Computed values

tantalum carbide (TaC) (Fm-3m, No. 225), solute Sb atoms, chemical potentials bounded by the elemental phases or spontaneous vacancy formation, competing compounds not considered
functional: PBEsol on r2SCAN geometries
remark: the same calculation in r2SCAN missed its lab check; may not be converged with the cell's size; this route is in doubt
equilibrium activation energy of diffusion by C vacancies, from its most stable site (Ta-rich): 5.88 eV
equilibrium activation energy of diffusion by C vacancies, from its most stable site (C-rich): 7.17 eV

hafnium carbide (HfC) (Fm-3m, No. 225), solute Ni atoms, chemical potentials bounded by the elemental phases or spontaneous vacancy formation, competing compounds not considered
functional: DFT (r2SCAN)
remark: this method missed its lab check
equilibrium activation energy of diffusion by C vacancies, from its most stable site (Hf-rich): 3.01 eV
equilibrium activation energy of diffusion by C vacancies, from its most stable site (C-rich): 4.46 eV